Cd1 Cu2 Ge1 S1 Se3 (Cm), (010) surface plane, 4.0 Å film by DFT-r2SCAN => EA 3.97 eV
Al3 Hf3 Ir2 Rh1 (P-62m) by MACE-MPA-0 (machine-learned potential) => single-crystal elastic constant C44 98.42 GPa, νH 0.364, polycrystalline P-wave velocity 4.463 km s⁻¹, aggregate shear-wave velocity VS 2.061 km s⁻¹, ΘD (elastic) 268.6 K
PdInPb (Ima2) by MACE-MPA-0 (machine-learned potential) => mean atomic volume 22.6 Å^3/atom
N1 Ti3 Zn1 (P6_3/mmc), (10-10) surface plane, 4.9 Å film by DFT-PBEsol => workfunction 4.29 eV
Co2 La2 Lu2 Sn5 (Cm) by SCAN+rVV10 (remark: doubtful: it includes the strain energy of another functional's geometry) => enthalpy of mixing ΔH_mix from the C2/m end members Lu4Co2Sn5 and La4Co2Sn5 30.03 meV per atom
C4 Cr2 Nb1 Ta1 (R-3m), (11-20) surface plane, 4.6 Å film by DFT-PBEsol => workfunction 4.46 eV
Nb2 Ru1 Te4, (110) slab, about 11 Å thick (on the ordered crystal's own axes), with Se for the outermost Te by DFT-PBEsol => mean density of states in a window of roughly ±0.2 eV centred on EF 0.511 states/eV per atom
VW4CN4 (P3m1) by PBEsol+DMFT => long-time d-shell moment in the paramagnet (maximum over sites) 0.090 Bohr magnetons, largest instantaneous d-electron local moment 1.714 Bohr magnetons
Ge1 P2 Se3 Y6 (P-1), neutral P-on-Se antisite (site 2 of 2), 36-atom cell, from the pure elements by DFT-r2SCAN => ΔEf 0.51 eV
Ag2 Au1 Sn1 (P4/mmm), neutral vacancy on the Ag sublattice, 32-atom cell, from the pure elements by DFT-PBEsol => ΔEf 0.37 eV
Ba2YPd3Sb4 (C222), Li substituting for Pd (4-fold site), 1 in 9 by HISS => mean density of states in a window of roughly ±0.4 eV centred on EF 0.214 states/eV per atom
Al1 As5 B1 Ga3 (Cm), Sn-on-Ga substitution (site 2 of 3), 1 in 15 by MACE-MPA-0 (machine-learned potential) => substitution energy 0.81 eV
Ge1 K3 Se3 (C2/m), Ga-on-Ge substitution, 1 in 4 by r2SCAN+rVV10 => substitution energy 0.17 eV
Au1 Cu1 Sr2 (P2_1/m), Hf-on-Sr substitution (next to 3 Au and 4 Cu), 1 in 16 by PET-MAD-S 1.6 (machine-learned potential) => substitution energy 1.66 eV
Ag1 Ba1 Si1 (Immm), (100) surface plane, 6.7 Å film by DFT-r2SCAN => mean density of states in a window of roughly ±0.2 eV centred on EF 0.635 states/eV per atom
In1 Ta5 (C2/m), Zr-on-Ta substitution (site 1 of 3), 1 in 20 by r2SCAN+SOC => mean density of states in a window of roughly ±0.4 eV centred on EF 0.830 states/eV per atom
Cu2 Ga1 Y2 (C2/c), (100) surface plane, 9.1 Å film by DFT-r2SCAN => workfunction 2.77 eV
Fe3 Ga2 (R-3m), Sn-on-Ga substitution, 1 in 14 by DFT-r2SCAN (remark: doubtful: the reference from which the result counts may be unsound) => substitution energy 0.91 eV
Cu2 Ir1 Ni1 (P4mm), (110) surface plane, 9.2 Å film by DFT (LDA) (remark: doubtful: it includes the strain energy of another functional's geometry) => γ_surf 2.62 J/m2
Au4 Pt5 (I4/mmm), (110) surface plane, 12.0 Å film by r2SCAN+SOC => mean density of states in a window of roughly ±0.2 eV centred on EF 0.844 states/eV per atom
Br1 Cl2 H1 Rb4 (P2/m), neutral vacancy on the Cl sublattice (site 1 of 2), 32-atom cell, from the pure elements by DFT-PBEsol => ΔEf 4.42 eV
Mg1 Y3 Zn4 (R-3m), In-on-Mg substitution, 1 in 4 by DFT (LDA) => mean density of states in a window of roughly ±0.4 eV centred on EF 0.623 states/eV per atom
Fe3CoNi12 (P4/mmm) by DFT (LDA) => mean density of states in a window of roughly ±0.4 eV centred on EF 1.141 states/eV per atom, spin polarization around the Fermi energy -61.76 %, maximum local spin moment 2.763 Bohr magnetons
Ag1 Mg4 Pt2 (R-3m) by DFT-HSE06 => mean density of states in a window of roughly ±0.4 eV centred on EF 0.299 states/eV per atom
In1 N3 Sc1 Y1 (C2), Pb-on-In substitution (site 1 of 2), 1 in 6 by DD-r2SCANH (remark: doubtful: a hybrid seldom loses a moment, so this one has probably kept a false state from its start) => calculated widest DOS gap near the Fermi level EF 1.238 eV, calculated highest occupied to lowest unoccupied eigenvalue gap 0.000 eV, total spin moment per cell 0.000 Bohr magnetons, maximum local spin moment 0.000 Bohr magnetons
Mo1 Nb1 Ti1 (P3m1), Mn-on-Mo substitution, 1 in 9 by vdW-DF2 => mean density of states in a window of roughly ±0.4 eV centred on EF 1.145 states/eV per atom
Hf1 Nb1 Ta1 (P4/nmm) by TM => calculated bandgap energy 0.00 eV
Al5 Cu7 Zr1 (C2), neutral vacancy on the Cu sublattice (site 1 of 3), 26-atom cell by DFT-PBEsol => mean density of states in a window of roughly ±0.4 eV centred on EF 0.340 states/eV per atom
Ca4 O5 S3 Sn2 (Pm) by DFT (LDA) (remark: doubtful: it includes the strain energy of another functional's geometry) => enthalpy of mixing ΔH_mix from the Pbam end members Ca2SnO4 and Ca2SnS4 135.1 meV per atom
Ti2NiAs (P21/m) by DFT (LDA) (remark: doubtful: it includes the strain energy of another functional's geometry) => formation energy from the elements -0.74 eV per atom
Ba1 Li2 S1 Se3 Si1 (Cm) by DFT-PBEsol => ΘD (elastic) 260.2 K
Hg1 O4 Zn3 (Pmn2_1), Au-on-Hg substitution, 1 in 4 by DFT-HSE06 (remark: doubtful: it includes the strain energy of another functional's geometry) => substitution energy 2.29 eV